La2RhSi3 (P6/mmm), Al substituting for Si, 1 in 12 | N12 | density of states within about 0.4 eV of the Fermi level 0.475 states/eV per atom
WMo2C3 (P-62m), P substituting for C, 1 in 18 | HSE06 | density of states within about 0.4 eV of the Fermi level 0.135 states/eV per atom
Al3Ir (P63/mmc), tantalum atom occupying an iridium lattice site, x_Ta = 5.56% | r2SCAN | density of states within about 0.4 eV of the Fermi level 0.169 states/eV per atom
Co4Ru3Ge2Si2 (P3m1), neutral silicon on the ruthenium site (7-fold site), supercell size: 33 atoms | PBEsol | density of states within about 0.4 eV of the Fermi level 0.969 states/eV per atom | net spin moment of the cell 0.000 μB | largest spin moment on one atom 0.000 μB